Calculated properties

## CuPt-ordered In0.5Al0.5P
DFT (PBEsol) results
average volume per atom: 22.8 Å^3/atom